{"compound": "MoSi2", "space_group": "I4/mmm", "system": "free-standing 1.13 nm thick (110) film, 5 atomic layers, with 5.6 Cl atoms/nm² adsorbed in an ordered layer on the top face", "method": "DFT-r2SCAN", "remark": "not checked against measurements", "chlorine adsorption energy ΔE_ads per adatom (referenced to ½ Cl₂, negative if favorable, without zero-point correction) [eV]": -2.06}
{"compound": "W", "space_group": "Im-3m", "system": "free-standing 1.12 nm thick (110) film, 5 atomic layers, with 7 Cl atoms/nm² adsorbed in an ordered layer on the top face", "method": "RPBE on rescaled r²SCAN geometries", "remark": "not checked against measurements; the adsorbed atoms are so close that they probably repel and overlap", "chlorine adsorption energy ΔE_ads per adatom (referenced to ½ Cl₂, negative if favorable, without zero-point correction) [eV]": -2.16}